tetragonal Cu2 La1 Mg6 [P4/mmm], neutral V_Mg (site 3 of 3), 72-atom simulation cell, with respect to the elemental phases by SOGGA11 (remark: doubtful: it includes the strain energy of another functional's geometry) → defect formation enthalpy ΔHf 0.73 eV
trigonal Li1 O9 Ru2 Sr3 [P-3], neutral V_Ru, 45-atom simulation cell, with respect to the elemental phases by HSE06 (remark: doubtful: it includes the strain energy of another functional's geometry) → defect formation enthalpy ΔHf 7.91 eV
orthorhombic Ba5 Bi3 O1 [Fmmm], neutral V_Bi (site 3 of 3), 36-atom simulation cell, with respect to the elemental phases by AM05 (remark: doubtful: it includes the strain energy of another functional's geometry) → defect formation enthalpy ΔHf 1.62 eV
tetragonal Ba2 Ca1 Mg3 [P4/mmm], neutral Bᵢ, 24-atom simulation cell, with respect to the elemental phases by r2SCAN → defect formation enthalpy ΔHf 1.42 eV
tetragonal Bi2 Ge2 Mn1 Pt7 [I4/mmm], neutral Nᵢ, 24-atom simulation cell, with respect to the elemental phases by WC (remark: doubtful: it includes the strain energy of another functional's geometry) → defect formation enthalpy ΔHf 1.02 eV
tetragonal Bi3 Pd12 Zr1 [P4/mmm], neutral V_Pd (site 1 of 5), 32-atom simulation cell, with respect to the elemental phases by r2SCAN+D3(BJ)-ATM (remark: doubtful: it includes the strain energy of another functional's geometry) → defect formation enthalpy ΔHf 2.23 eV
rhombohedral Al2 O6 Pb1 Zr1 [R3], neutral Zr_Al (site 1 of 2), 70-atom simulation cell, with respect to the elemental phases by r2SCAN → defect formation enthalpy ΔHf 0.83 eV
tetragonal Ag8 P1 [I4/mmm], neutral V_Ag (next to 11 Ag and 1 P), 27-atom cell, Ag-rich growth conditions by HSE06 (remark: doubtful: it includes the strain energy of another functional's geometry) → defect formation enthalpy ΔHf 0.74 eV